Calculations on a C atom (bonded to 3 H and C; 2.5 Å above the adsorbate-free surface's top heavy atom; one of 2 alike) of intact adsorbed AlEt3 on bare α-Al2O3(0001) (coverage 0.73 per nm²) with r²SCAN+rVV10 (remark: at best metastable, as a reacted form is lower) yield a shortest C-H bond distance of 1.09 Å, a longest C–H bond length of 1.12 Å and a C–C bond length of 1.54 Å. With r²SCAN+rVV10, we obtain for a C atom (bonded to 3 H and Si; one of 3 alike) of intact adsorbed SiHMe3 on O-covered Ir(111) (0.25 ML, fcc sites, 2×2) (adsorbate coverage of 0.98 per nm²) (remark: at best metastable, as a reacted form is lower) a shortest C-H bond distance of 1.09 Å, a longest C–H bond length of 1.10 Å, a bond length d(C-Si) of 1.85 Å and a height relative to the topmost heavy atom of the surface before adsorption of 2.3 Å. Calculations on a C atom (bonded to 2 H and C, and to 3 Mo of the surface) of intact adsorbed (2,4-dimethylpentadienyl)(ethylcyclopentadienyl)ruthenium on uncovered (110) face of molybdenum (adsorbate coverage of 0.89 per nm²) with r²SCAN+rVV10 (remark: partly dissociated, with a bond stretched by over 18%) yield a shortest C-H bond distance of 1.12 Å, a longest C–H bond length of 1.13 Å, a C–C bond length of 1.51 Å, a distance from C to the nearest surface Mo atom of 2.33 Å, a largest C(adsorbate)–Mo(surface) bond distance of 2.61 Å and a height relative to the topmost heavy atom of the surface before adsorption of 1.8 Å. Calculations on a C atom (bonded to 2 H and 2 C; the lower in binding energy of 2 such) of intact adsorbed BuSH on dried a-SiO$_2$ slab with a free OH coverage of 1.4 nm⁻² and strained Si exposed at the surface (adsorbate coverage of 0.69 per nm²) with r²SCAN+rVV10 (remark: one small patch, and a learned potential made the glass; the surface is metastable, as it has a lower form) yield a shortest C-H bond distance of 1.09 Å, a longest C–H bond length of 1.10 Å, a shortest C-C bond distance of 1.52 Å, a longest C–C bond length of 1.53 Å and a height relative to the topmost heavy atom of the surface before adsorption of 0.2 Å. With r²SCAN+rVV10, we obtain for a C atom (bonded to 3 H and Al; one of 2 alike) of intact adsorbed AlHMe2 on Ru(0001), with a quarter layer of O in hcp hollows (2×2) (coverage 0.99 per nm²) (remark: partly dissociated, with a bond stretched by over 18%; at best metastable, as a reacted form is lower) a shortest C-H bond distance of 1.09 Å, a longest C–H bond length of 1.10 Å, a bond length d(C-Al) of 1.96 Å and a height relative to the topmost heavy atom of the surface before adsorption of 2.3 Å. With r²SCAN+rVV10, we obtain for a C atom (bonded to 3 H and N; one of 10 alike) of intact adsorbed Ta(NMe2)5 on InGaZnO$_4$ (amorphous, 6.9 surface OH per nm²) (adsorbate coverage of 0.86 per nm²) (remark: one small patch, and a learned potential made the glass; the surface is metastable, as it has a lower form; at best metastable, as a reacted form is lower) a shortest C-H bond distance of 1.09 Å, a longest C–H bond length of 1.10 Å, a bond length d(C-N) of 1.44 Å and a height relative to the topmost heavy atom of the surface before adsorption of 0.5 Å. Calculations on a C atom (in C2H5Zn; bonded to 3 H and C) of reacted ZnEt2 (split into C2H5Zn (on Ru) and C2H5 (on Ru)) on clean RuAl(110) (adsorbate coverage of 1.00 per nm²) with r²SCAN+rVV10 (remark: other products may be lower) yield a shortest C-H bond distance of 1.09 Å, a longest C–H bond length of 1.10 Å, a C–C bond length of 1.53 Å and a height relative to the topmost heavy atom of the surface before adsorption of 4.1 Å. Calculations on a C atom (in C3H9Si; bonded to 3 H and Si; one of 3 alike) of the adsorbed product of the step N-H* + SiMe3(NMe2) → N-SiMe3* + HNMe2 on aminated monoclinic HfO2(001), with 3.8 bridging NH2 and 3.8 bridging OH per nm² (coverage 0.95 per nm²) with r²SCAN+rVV10 (remark: the surface is metastable, as it has a lower form; the product may have lower forms) yield a shortest C-H bond distance of 1.09 Å, a longest C–H bond length of 1.10 Å, a bond length d(C-Si) of 1.87 Å and a height relative to the topmost heavy atom of the surface before adsorption of 2.4 Å. Calculations on a C atom (in CH3; bonded to 3 H, and to Al of the surface; one of 2 alike) of reacted InMe3 (split into CH3In (on N) and 2 × CH3 (on Al)) on clean AlN(10$\bar{1}$0) (adsorbate coverage of 1.08 per nm²) with r²SCAN+rVV10 (remark: other products may be lower) yield a shortest C-H bond distance of 1.09 Å, a longest C–H bond length of 1.10 Å, a d(C–Al_surf) of 2.01 Å and a height relative to the topmost heavy atom of the surface before adsorption of 2.1 Å. With r²SCAN+rVV10, we obtain for a C atom (bonded to 3 H and C; one of 2 alike) of intact adsorbed acetylacetone (enol) on clean InP(110) (adsorbate coverage of 0.68 per nm²) a shortest C-H bond distance of 1.09 Å, a longest C–H bond length of 1.10 Å, a C–C bond length of 1.48 Å and a height relative to the topmost heavy atom of the surface before adsorption of 2.8 Å. With r²SCAN+rVV10, we obtain for a C atom (bonded to 3 H and C) of intact adsorbed EtOH on uncovered (111) face of rhodium (adsorbate coverage of 1.01 per nm²) a shortest C-H bond distance of 1.09 Å, a longest C–H bond length of 1.10 Å, a C–C bond length of 1.50 Å and a height relative to the topmost heavy atom of the surface before adsorption of 3.3 Å. Calculations on a C atom (in C6H18N3Zr; bonded to 3 H and N; one of 6 alike) of the adsorbed product of the step O-H* + Zr(NMe2)4 → O-Zr(NMe2)3* + HNMe2 on hydroxylated monoclinic ZrO2(-111), with 4.5 bridging OH per nm² (coverage 0.75 per nm²) with r²SCAN+rVV10 (remark: the product may have lower forms) yield a shortest C-H bond distance of 1.09 Å, a longest C–H bond length of 1.10 Å, a bond length d(C-N) of 1.46 Å and a height relative to the topmost heavy atom of the surface before adsorption of 1.7 Å. With r²SCAN+rVV10, we obtain for a C atom (bonded to 3 H and O; one of 4 alike) of intact adsorbed Hf(OMe)4 on amorphous Si$_3$N$_4$ with NH$_2$ and NH surface densities of 4.3 and 4.3 nm⁻², respectively (adsorbate coverage of 0.86 per nm²) (remark: one small patch, and a learned potential made the glass; the surface is metastable, as it has a lower form) a shortest C-H bond distance of 1.09 Å, a longest C–H bond length of 1.10 Å, a bond length d(C-O) of 1.41 Å and a height relative to the topmost heavy atom of the surface before adsorption of 0.5 Å. Calculations on a C atom (in C6H18HfN3; bonded to 3 H and N; one of 6 alike) of the adsorbed product of the step N-H* + Hf(NMe2)4 → N-Hf(NMe2)3* + HNMe2 on (111) face of TiN with NH filling all positions of the missing next nitrogen layer (adsorbate coverage of 1.08 per nm²) with r²SCAN+rVV10 (remark: an idealized termination; the product may have lower forms) yield a shortest C-H bond distance of 1.09 Å, a longest C–H bond length of 1.11 Å, a bond length d(C-N) of 1.44 Å and a height relative to the topmost heavy atom of the surface before adsorption of 2.9 Å. With r²SCAN+rVV10, we obtain for a C atom (bonded to 3 H and C) of gaseous dicarbonyl(cyclopentadienyl)(ethyl)ruthenium (RuCpEt(CO)2) (isolated molecule) a shortest C-H bond distance of 1.09 Å, a longest C–H bond length of 1.10 Å and a C–C bond length of 1.52 Å. Calculations on a C atom (in C6H17N3Si; bonded to 2 H and N, and to 3 W of the surface) of reacted SiH(NMe2)3 (split into C6H18N3Si (on W) and H (on W)) on bare W(110) (coverage 0.88 per nm²) with r²SCAN+rVV10 (remark: other products may be lower) yield a shortest C-H bond distance of 1.11 Å, a longest C–H bond length of 1.12 Å, a bond length d(C-N) of 1.47 Å, a distance from C to the nearest surface W atom of 2.31 Å, a largest C(adsorbate)–W(surface) bond distance of 2.59 Å and a height relative to the topmost heavy atom of the surface before adsorption of 1.8 Å. Calculations on a C atom (in C2H6NSn; bonded to 3 H and N) of reacted Sn(NMe2)4 (split into C2H6NSn (on Si and Ti), 2 × C2H6N (on Ti) and C2H6N (on Si)) on bare C54-phase TiSi$_2$(001) (adsorbate coverage of 0.64 per nm²) with r²SCAN+rVV10 (remark: the thin slab distorts; the surface is metastable, as it has a lower form; other products may be lower) yield a shortest C-H bond distance of 1.09 Å, a longest C–H bond length of 1.10 Å, a bond length d(C-N) of 1.45 Å and a height relative to the topmost heavy atom of the surface before adsorption of 4.6 Å. Calculations on a C atom (in C2H5O; bonded to 3 H and C) of reacted EtOH (split into C2H5O (on Zn) and H (on O)) on hydroxylated wurtzite ZnO(0001) surface with 5.6 OH per nm² in bridge sites (adsorbate coverage of 0.92 per nm²) with r²SCAN+rVV10 (remark: the slab has an unscreened polarization field; other products may be lower) yield a shortest C-H bond distance of 1.09 Å, a longest C–H bond length of 1.10 Å, a C–C bond length of 1.52 Å and a height relative to the topmost heavy atom of the surface before adsorption of 1.8 Å. Calculations on a C atom (bonded to 3 H and N; one of 6 alike) of intact adsorbed HfCp(NMe2)3 on distorted cubic TaN(100) without adsorbates (adsorbate coverage of 0.65 per nm²) with r²SCAN+rVV10 (remark: the thin slab distorts; the surface is metastable, as it has a lower form; a bond of the surface opens) yield a shortest C-H bond distance of 1.09 Å, a longest C–H bond length of 1.10 Å, a bond length d(C-N) of 1.47 Å and a height relative to the topmost heavy atom of the surface before adsorption of 2.2 Å. Calculations on a C atom (in C3H8N; bonded to 3 H and N) of the adsorbed product of the step Si-H* + Hf(NEtMe)4 → Si-NEtMe* + HfH(NEtMe)3 on Si(100)-(2×1), with one H on each dimer atom (coverage 0.85 per nm²) with r²SCAN+rVV10 (remark: the product may have lower forms) yield a shortest C-H bond distance of 1.09 Å, a longest C–H bond length of 1.10 Å, a bond length d(C-N) of 1.46 Å and a height relative to the topmost heavy atom of the surface before adsorption of 2.7 Å. Calculations on a C atom (bonded to 3 H and C; one of 4 alike) of gaseous diisopropyltellurium (Te(iPr)2) (single molecule in vacuum) with r²SCAN+rVV10 yield a shortest C-H bond distance of 1.09 Å, a longest C–H bond length of 1.10 Å and a C–C bond length of 1.52 Å. Calculations on a C atom (bonded to 3 H and C) of intact adsorbed EtOH on uncovered (111) face of copper (adsorbate coverage of 1.14 per nm²) with r²SCAN+rVV10 yield a shortest C-H bond distance of 1.09 Å, a longest C–H bond length of 1.10 Å, a C–C bond length of 1.51 Å and a height relative to the topmost heavy atom of the surface before adsorption of 3.4 Å.